First-principles data

formula  symmetry  functional  result
NdO19Ta7  No. 188  DFT-r2SCAN  Nd 5d orbital occupancy per atom 1.1; DOS-weighted average of E − E_VBM over occupied Nd 5d states -2.80 eV; Ta 5d orbital occupancy per atom 2.3; DOS-weighted average of E − E_VBM over occupied Ta 5d states -3.77 eV; O 2p orbital occupancy per atom 4.9; DOS-weighted average of E − E_VBM over occupied O 2p states -2.39 eV
LiS4TlY2  No. 63  DFT-r2SCAN  enthalpy of formation -1.90 eV per atom
GaPd4TiZn2  No. 123  DFT-r2SCAN  volume-normalized absorption cross section of a small nanosphere in water (400–700 nm) 15 μm²/μm³; volume-normalized absorption cross section of a small nanosphere in water (700–1350 nm) 6.6 μm²/μm³
CrMoTaW  No. 216  DFT-r2SCAN  interband part of Im ε(ω) at a photon energy of 0.5 eV 53; interband part of Im ε(ω) at a photon energy of 0.75 eV 38; interband part of Im ε(ω) at a photon energy of 1 eV 37; interband part of Im ε(ω) at a photon energy of 1.25 eV 40; interband part of Im ε(ω) at a photon energy of 1.5 eV 27; interband part of Im ε(ω) at a photon energy of 2 eV 24
Li2O2  No. 12  r2SCAN shifted to the HSE06 gap  refractive index along the b axis at 589 nm 1.50; principal refractive index at 589 nm (25° from a) 1.52; RI at 589 nm (47° from the c axis) 1.83
CeMoNaO4  No. 74  r2SCAN+U shifted to the HSE06 gap  calculated blueshift of the absorption onset from the bandgap 0.12 eV; photon energy at which the direct absorption coefficient reaches 10 μm⁻¹ 2.44 eV; direct contribution to the absorption coefficient at 589 nm 1.1 per μm; ideal solar cell efficiency for a 0.5 μm thick absorber with direct absorption only 18.7 %
Bi2CeNpO8  No. 2  DFT-r2SCAN  enthalpy of formation -2.44 eV per atom
TiRuPdAl  P4mm  DFT-r2SCAN  Ru quadrupolar coupling magnitude 23.8 MHz; highest-frequency Ru NQR line 7.15 MHz; EFG tensor eigenvalue V_zz for Pd -2.15 ×10²¹ V/m²; η of the EFG at Pd 0.00; Pd quadrupolar coupling magnitude 34.3 MHz; highest-frequency Pd NQR line 10.3 MHz